DFT results

BaCa2Au2 [Cmc21], neutral Au vacancy (7-fold site), 30-atom cell | r2SCAN | DOS within ~0.4 eV of EF 0.701 states/eV per atom
Mg₃Ni₅O₈ [No. 166], aluminum substituting for nickel (Al(Ni)) (site 1 of 3), site fraction 1/10 | r2SCAN (remark: not the ground state) | energy of substitution -3.3 eV
CaRh₂GaGe [No. 107], (100) facet, 10.4 Å slab | r2SCAN+SOC | E_vac − EF 4.1 eV
In₄AsSb₃ [No. 121] | MACE-MPA-0 (machine-learned potential) | GH 17.59 GPa | Young's modulus (Voigt–Reuss–Hill average) 46.37 GPa | elastic stiffness constant C11 55.49 GPa | elastic stiffness constant C12 35.96 GPa | elastic stiffness constant C13 35.95 GPa | elastic stiffness constant C33 56.02 GPa